compound  symmetry  functional  average volume per atom [Å3/atom]
Cd2PbSeTe2  Cm, #8  DFT (LDA)  34.2